First-principles data

Compound  Space group  Case  Theory  Remark  Result
Ti2AlC  P63/mmc  Ge on Ti's site  optB86b-vdW on r²SCAN geometries  not checked against measurements  heat of solution of germanium (references: bulk Ge and bulk Ti) 3.63 eV
Mo3Al  Pm-3n  Ca on Al's site, rich limits set by the pure elements or spontaneous vacancies, ignoring other compounds  optB86b-vdW on r²SCAN geometries  not checked against measurements  defect formation energy of dissolved Ca, Mo-rich chemical potentials, bulk Ca reference 3.47 eV; defect formation energy of dissolved Ca, Al-rich chemical potentials, bulk Ca reference 4.38 eV
rhodium aluminide (RhAl)  Pm-3m  lithium at the aluminum position, chemical potentials bounded by the elemental phases or spontaneous vacancy formation, competing compounds not considered  PBEsol on r²SCAN geometries  not checked against measurements; may not be converged with the cell's size  defect formation energy of dissolved Li, Rh-rich chemical potentials, bulk Li reference -1.63 eV; defect formation energy of dissolved Li, Al-rich chemical potentials, bulk Li reference 0.30 eV
interstitially incorporated Bi in amorphous Ni50Zr50  -  largest-void insertion with ionic relaxation, mean of the per-site values  DFT (r2SCAN)  not checked against measurements; a learned potential made the glass  formation energy in the Bi-rich limit (bulk Bi reference) 0.25 eV; saddle-point solution energy of the lowest-barrier hop vs. bulk Bi 1.47 eV
RuTi  Pm-3m  Zr on Ti's site  DFT (r2SCAN)  not checked against measurements  heat of solution of zirconium (references: bulk Zr and bulk Ti) 0.64 eV
excess Ag atom in a SiC:H dielectric with 42% H  -  charge state +1, EF at midgap, averaged over the lowest-energy site of each cell  HSE06 on r²SCAN geometries  not checked against measurements; the glass is a bond-switching model  dissolution energy with respect to a free Ag atom 0.00 eV
GeS2 with an amorphous structure  -  one CO2 molecule, lowest-energy site in one cell, centered 1.25 Å from the nearest atom of the pristine glass, shortest contact O–S 3.12 Å  PBE0-D3(BJ) on r²SCAN+rVV10 geometries  not checked against measurements; a learned potential made the glass; a structure isn't fully relaxed  ΔE_sol (free gas → dissolved state, negative if exothermic) -0.29 eV
molybdenum monophosphide (MoP)  P-6m2  beryllium at the molybdenum position  PBEsol on r²SCAN geometries  not checked against measurements  heat of solution of beryllium (references: bulk Be and bulk Mo) 2.78 eV
interstitially incorporated Mo in amorphous As2Se3  -  charge state +5, EF at midgap, averaged over the lowest-energy site of each cell  r²SCAN+rVV10 on r²SCAN geometries  not checked against measurements; a learned potential made the glass; the guest binds to a flaw of the glass in some cells  formation energy in the Mo-rich limit (bulk Mo reference) 3.70 eV; dissolution energy with respect to a free Mo atom -2.28 eV
titanium carbosilicide (Ti3SiC2)  P63/mmc  cadmium at the silicon position  optB86b-vdW on r²SCAN geometries  not checked against measurements  heat of solution of cadmium (references: bulk Cd and bulk Si) 1.43 eV
tungsten mononitride (WN)  Pm-3m  scandium interstitial  RPBE on r²SCAN geometries  not checked against measurements  Sc defect formation energy (reference: elemental bulk Sc) -2.12 eV
interstitially incorporated Ni in amorphous GeS2  -  charge state +1, EF at midgap, averaged over the lowest-energy site of each cell  PBEsol on r²SCAN geometries  not checked against measurements; a learned potential made the glass; the guest binds to a flaw of the glass in some cells; charge or spin leaves the guest in some cells  formation energy in the Ni-rich limit (bulk Ni reference) 0.51 eV; dissolution energy with respect to a free Ni atom -4.95 eV
La2Si2O7 with an amorphous structure  -  one N2 molecule, lowest-energy site in one cell, centered 2.37 Å from the nearest atom of the pristine glass, shortest contact N–O 2.40 Å  rev-vdW-DF2 on r²SCAN+rVV10 geometries  not checked against measurements; a learned potential made the glass  ΔE_sol (free gas → dissolved state, negative if exothermic) 0.66 eV
amorphous HfO2  -  one triplet O2 molecule, at one cell's lowest site, centred 1.98 Å from the nearest atom of the undisturbed glass, closest contact O to O 2.16 Å  r²SCAN+rVV10  not checked against measurements; a learned potential made the glass; the search can miss sites where the gas takes an electron or reacts; the gas is partly an ion, which semilocal DFT favours; some of the gas's spin passes to the glass  ΔE_sol (free gas → dissolved state, negative if exothermic) 1.16 eV; ZPE term in the dissolution energy 0.07 eV
molybdenum mononitride (MoN)  Pnma  germanium at the molybdenum position  optB86b-vdW on r²SCAN geometries  not checked against measurements; the perfect host can distort, which makes this less sure  heat of solution of germanium (references: bulk Ge and bulk Mo) 3.44 eV
interstitially incorporated Mg in amorphous Ru46W28N26  -  largest-void insertion with ionic relaxation, mean of the per-site values  RPBE on r²SCAN geometries  not checked against measurements; a learned potential made the glass; the glass settled further at some sites  formation energy in the Mg-rich limit (bulk Mg reference) -0.33 eV
HfAl2O5 with an amorphous structure  -  one triplet O2 molecule, deepest energy well in a single cell, centered 2.19 Å from the closest atom of the undisturbed matrix, with a closest O–O contact of 2.51 Å  r²SCAN+rVV10  not checked against measurements; a learned potential made the glass; the search can miss sites where the gas takes an electron or reacts  ΔE_sol (free gas → dissolved state, negative if exothermic) 0.54 eV; ZPE term in the dissolution energy 0.06 eV
PtAl2  Fm-3m  B trapped at a vacancy of Al, B next to 3 Pt and 3 Al, including the vacancy's formation, B taken from α-rhombohedral B, removed Al referred to the pure element  DFT (r2SCAN)  not checked against measurements  E_sol (no ZPE) 2.82 eV
Ni2Al3  P-3m1  hafnium at the nickel position  RPBE on r²SCAN geometries  not checked against measurements; may not be converged with the cell's size  heat of solution of hafnium (references: bulk Hf and bulk Ni) 3.68 eV
TiSi2  Cmcm  Zr on Ti's site  DFT (r2SCAN)  not checked against measurements  heat of solution of zirconium (references: bulk Zr and bulk Ti) 0.04 eV
tungsten hemicarbide (W2C)  P-31m  zinc at the carbon position, most favorable crystallographically distinct site, rich conditions limited only by the pure elements or spontaneous vacancies, no other intermetallics or compounds included  PBEsol on r²SCAN geometries  not checked against measurements  defect formation energy of dissolved Zn, W-rich chemical potentials, bulk Zn reference 4.14 eV; defect formation energy of dissolved Zn, C-rich chemical potentials, bulk Zn reference 4.35 eV
zirconium boride (ZrB2)  P6/mmm  chlorine interstitial, ground-state site, Cl–B coordination number 2, chlorine uptake from HCl with H2 evolution  PBEsol on rescaled r²SCAN geometries  not checked against measurements  E_sol (no ZPE) 11.68 eV; zero-point-corrected dissolution energy (zero-point term from r²SCAN) 11.73 eV
wolfram (W)  Pm-3n  vanadium substitutional, most favorable crystallographically distinct site  optB86b-vdW on r²SCAN geometries  not checked against measurements  V defect formation energy (reference: elemental bulk V) -0.22 eV
TiTaN2  I41/amd  gold interstitial, ordered alloy  optB86b-vdW on r²SCAN geometries  not checked against measurements; it pushes an atom of N off its site  Au defect formation energy (reference: elemental bulk Au) 10.38 eV
WC  P-6m2  P trapped at a vacancy of W, P next to 3 C and 1 W, including the vacancy's formation, P taken from P2 gas, removed W referred to the pure element  RPBE on rescaled r²SCAN geometries  not checked against measurements  E_sol (no ZPE) 4.74 eV; zero-point-corrected dissolution energy (zero-point term from r²SCAN) 4.76 eV
an extra Ir atom in amorphous silicon oxycarbide with 9% C and no H  -  charge 0, mean over cells' lowest sites  DD-PBE0 on r²SCAN geometries  not checked against measurements; the glass is a bond-switching model; the glass settled further in some cells  dissolution energy with respect to a free Ir atom -2.53 eV
ruthenium monosilicide (RuSi)  Pm-3m  cobalt at the ruthenium position  PBEsol on r²SCAN geometries  not checked against measurements; a structure wasn't relaxed in its final electronic state  heat of solution of cobalt (references: bulk Co and bulk Ru) 0.81 eV
moly disilicide (MoSi2)  I4/mmm  V_Mo–O complex, O adjacent to 3 Si, relative to the defect-free crystal and gas-phase O2, pure Mo as reservoir for the removed Mo  RPBE on rescaled r²SCAN geometries  not checked against measurements; vacancy energies converge slowly with the cell's size in this crystal  E_sol (no ZPE) 1.97 eV; zero-point-corrected dissolution energy (zero-point term from r²SCAN) 2.01 eV
titanium trialuminide (TiAl3)  I4/mmm  niobium at the titanium position  DFT (r2SCAN)  not checked against measurements  heat of solution of niobium (references: bulk Nb and bulk Ti) -0.18 eV
nickel disilicide (NiSi2)  Fm-3m  helium interstitial, most favorable site, He coordination: 8 Si + 6 Ni, reference state: He(g)  DFT (r2SCAN)  not checked against measurements  E_sol (no ZPE) 1.76 eV; solution energy E_sol including zero-point energy 1.88 eV
TiAlN2  I41/amd  iridium at the aluminum position, ordered alloy  optB86b-vdW on r²SCAN geometries  not checked against measurements  heat of solution of iridium (references: bulk Ir and bulk Al) 4.91 eV
dimolybdenum nitride (Mo2N)  I41/amd  antimony at the nitrogen position  DFT (r2SCAN)  not checked against measurements; the host's order may not be its lowest; the perfect host can distort, which makes this less sure; the ideal crystal is unstable in this method  solution energy of Sb relative to bulk Sb and N2 8.31 eV